Computed values

With DFT (PBE), we obtain for CsBaI3 (Pnma) a heat of formation of -1.73 eV per atom.